DFT results

1. PbGaO2Cl (P2_1/m): r²SCAN+rVV10 electrons per atom (filled shells, Ga 4p) 0.8, band centre from the valence band top (filled shells, Ga 4p) -3.47 eV, electrons per atom (filled shells, O 2p) 4.9, band centre from the valence band top (filled shells, O 2p) -2.45 eV, electrons per atom (filled shells, Cl 3p) 5.4, band centre from the valence band top (filled shells, Cl 3p) -2.01 eV
2. Sr2PdPtN2 (Pmmm): r²SCAN colour CIELAB (L*) 59, colour CIELAB (a*) 5, colour CIELAB (b*) 4, colour CIELAB (C*) 7
3. Cu2AsSe2S (Cmc2_1): r²SCAN elastic constant (C11) 90.3 GPa, elastic constant (C12) 42.4 GPa, elastic constant (C13) 33.8 GPa, elastic constant (C22) 57.0 GPa, elastic constant (C23) 36.6 GPa, elastic constant (C33) 109 GPa
4. RbAuPo2 (P4/mbm): r²SCAN r2SCAN gap without the coupling 0.64 eV